First-principles data

| Formula | Symmetry | Case | Method | Result |
|---|---|---|---|---|
| Na4BaAsP | R3m | - | r2SCAN+rVV10 | net magnetic moment μ 0.00 μB per atom |
| trigonal YCuTe2 | P3m1 | - | HSE06+D3 | ΔH_f -1.09 eV atom⁻¹ |
| tetragonal Lu2ZrSb2 | P4/nmm | - | PBEsol | ΔH_f -0.88 eV atom⁻¹ |
| tetragonal RbF3 | I4/mcm | - | r2SCAN+rVV10 | net magnetic moment μ 0.00 μB per atom |
| tetragonal LiCuTi2O3 | P4/mmm | wavelength: 633, thickness: 10 | r²SCAN | lowest of the three principal plasma energies 3.33 eV; principal plasma energy ratio ħω_p,mid/ħω_p,max 1; transparency bandwidth above the lowest plasmon energy 0.00 eV; R(633 nm) 34 %; plasmonic figure of merit −ε′/ε″ at 633 nm 0.00; L* colour parameter 70 |
| CaLa2SnO6 | P21/c | temperature: 300 | Boltzmann equation in r2SCAN | r2SCAN direction-averaged lattice thermal conductivity κ_L at 300 K 3.07 W m⁻¹ K⁻¹; r2SCAN BTE phonon thermal conductivity κ_ph in the direction of poorest heat conduction at 300 K 2.90 W m⁻¹ K⁻¹; κ_L,max/κ_L,min at 300 K (r2SCAN, BTE) 1.16; mean fractional phonon linewidth at T = 300 K from r²SCAN Boltzmann transport calculations 3.2 %; proportion of κ_L due to wave-like phonon tunnelling at 300 K (Boltzmann equation, r2SCAN) 13 % |
| orthorhombic OsB2 | Pmmn | - | PBEsol | Allen–Dynes logarithmic average frequency 21.6 meV; London magnetic penetration depth of the defect-free crystal 52 nm; coherence length ξ of the defect-free superconductor 580 nm; superconducting gap variation over the Fermi surface 41 %; λ⟨ω²⟩ 703 meV² |
| CaTl2Pb | P4/mmm | wavelength: 633, thickness: 10 | PBEsol, for the best-conducting or the mean polarisation | lowest plasmon excitation energy (polarization-averaged or polarized along the best-conducting direction) 10.58 eV |